Simulation summary

[SevenNet-0 (machine-learned potential)] Cl4 F2 Os1 Rb2 (space group C2/m), neutral Os-on-Rb antisite (Os_Rb), 36-atom cell, from the pure elements: E_form = 5.76 eV
[HSE06] La1 O6 Sb1 Zr1 (space group P312), (11-20) slab, 10.8 Å film: average distance from each atom to its closest neighbor = 2.003 Å, film thickness (nucleus to nucleus) = 9.909 Å, shortest interatomic contact = 1.883 Å
[r²SCAN] CrTiHfN3 (chromium titanium hafnium nitride) (space group Cm), Fe incorporated on the Ti sublattice (Fe_Ti) (site 1 of 2), 1 in 6: density of electronic states g(E) within roughly 0.4 eV on either side of the Fermi level = 0.342 states/eV per atom, spin polarisation in the vicinity of the Fermi level = -9.84 %, net spin magnetisation per cell = 17.4 μB, max. atomic spin moment m_s = 3.245 μB
[LDA] Zr5AlSb3 (space group P63/mcm): density of electronic states g(E) within roughly 0.4 eV on either side of the Fermi level = 0.484 states/eV per atom